{"compound": "gadolinium orthovanadate (GdVO4)", "space_group": "I41/amd", "method": "r2SCANh", "band gap by r2SCANh [eV]": 4.24, "excess of the least direct gap over the band gap by r2SCANh [eV]": 0.00}